DFT results

ωB97M-V//ωB97X-D3(BJ) run on gaseous Cu(hfac), name: (hexafluoroacetylacetonato)copper (remark: not checked against measurements; the double hybrid and the other functionals disagree) finished: vertical ionization energy = 9.32 eV, adiabatic ionization energy = 8.91 eV
B2GP-PLYP-D3(BJ)//ωB97X-D3(BJ) run on gaseous InHMe2, name: hydridodimethylindium (remark: not checked against measurements) finished: vertical ionization energy = 9.25 eV, adiabatic ionization energy = 8.28 eV, adiabatic electron affinity = 0.26 eV, anion vertical detachment energy = 0.95 eV
PBE0-D3(BJ)//ωB97X-D3(BJ) run on gaseous OsO2Cl, name: chlorodioxoosmium (remark: not checked against measurements) finished: vertical ionization energy = 10.11 eV, adiabatic ionization energy = 9.92 eV, vertical electron affinity = 2.54 eV, adiabatic electron affinity = 2.70 eV, anion vertical detachment energy = 2.94 eV
B2GP-PLYP-D3(BJ)//ωB97X-D3(BJ) run on gaseous FeF3, name: iron trifluoride (remark: not checked against measurements; spin-contaminated) finished: vertical ionization energy = 14.06 eV
PBE0-D3(BJ)//ωB97X-D3(BJ) run on gaseous Ta(allyl)Cl4, name: (allyl)tetrachlorotantalum (remark: not checked against measurements) finished: vertical ionization energy = 9.22 eV, adiabatic ionization energy (the cation is rearranged) = 8.24 eV, vertical electron affinity = 2.03 eV, adiabatic electron affinity = 2.44 eV, anion vertical detachment energy = 2.79 eV
B2GP-PLYP-D3(BJ)//ωB97X-D3(BJ) run on gaseous Ge(CH2tBu)Cl3, name: trichloro(neopentyl)germane (remark: not checked against measurements) finished: vertical ionization energy = 10.55 eV, adiabatic electron affinity = 1.17 eV, anion vertical detachment energy = 3.01 eV
CCSD(T)//ωB97X-D3(BJ) run on gaseous MoSF, name: fluorosulfidomolybdenum (remark: not checked against measurements; spin-contaminated) finished: vertical ionization energy = 8.73 eV, adiabatic ionization energy = 8.47 eV
ωB97M-V//ωB97X-D3(BJ) run on gaseous NiF(dmap), name: (1-dimethylamino-2-propoxo)fluoronickel (remark: not checked against measurements; spin-contaminated) finished: vertical ionization energy = 8.97 eV
PBE0-D3(BJ)//ωB97X-D3(BJ) run on gaseous NiBr, name: nickel monobromide (remark: not checked against measurements) finished: vertical ionization energy = 8.84 eV
ωB97M-V//ωB97X-D3(BJ) run on gaseous Zr(NH2)2, name: diamidozirconium (remark: not checked against measurements; a ground state's spin is unsure; spin-contaminated; not a one-electron transition, so may not be a spectrum's first strong band) finished: vertical ionization energy = 6.07 eV
B2GP-PLYP-D3(BJ)//ωB97X-D3(BJ) run on gaseous CoBr(CO), name: bromo(carbonyl)cobalt (remark: not checked against measurements) finished: vertical ionization energy = 9.61 eV, adiabatic ionization energy = 9.20 eV, vertical electron affinity = 0.81 eV, adiabatic electron affinity = 1.29 eV, anion vertical detachment energy = 1.44 eV
r2SCAN-D4//ωB97X-D3(BJ) run on gaseous AlHI2, name: hydridodiiodoaluminium (remark: this method's mean absolute error is over its lab check's limit) finished: vertical ionization energy = 9.31 eV
B2GP-PLYP-D3(BJ)//ωB97X-D3(BJ) run on gaseous TiI, name: titanium monoiodide finished: vertical ionization energy = 6.85 eV